We ran DFT (PBEsol) on BaMgLi2V2O8 [P-3] and found that its softest optical mode frequency at q = 0 (negative if unstable) is 94.60 1/cm, its one-third of the trace of the high-frequency dielectric tensor is 3.715, its n∞ (orientational average) is 1.927 and its signed birefringence (nε − nω) is -0.058.
We ran DFT (PBEsol) on HfAgNiCu [Pmmm] (on the lattice of HfRhNiCu) and found that its density of states within about 0.2 eV of the Fermi energy is 1.170 states/eV per atom, its Fermi velocity averaged over the Fermi surface is 2.615 10⁵ m/s and its largest atomic spin magnetic moment is 0.000 μ_B.